Simulation summary

compound	symmetry	system	theory	remark	result
CuHfPdPt	No. 119	(001) in-plane biaxial strain of +1.6%	DFT-HSE06	without LO-TO splitting	highest-frequency Γ mode without LO–TO splitting 172 cm-1
kesterite Ag₂Se₄SiZn	-	-	r2SCAN+D3(BJ)-ATM	-	formation energy -0.5 eV per atom